Calculated properties

| crystal | space group | system | theory | eQV_zz/h (⁶⁷Zn) [MHz] | spin-up minus spin-down electron count in the atom's Voronoi cell [electrons] |
|---|---|---|---|---|---|
| InGaZnO4 | P2/m | Zn on Ga's site next to Zn on Ga's site, Ga and Zn ordered in rows, charge -1, spin 1/2, about Cs symmetry, nucleus: Zn with 4 O at 1.96 to 2.04 Å, part of the defect, 2.04 Å from the atom with the most spin, mean of 2 alike | r²SCAN on HSE06 geometries | 11.8 | 0.002 |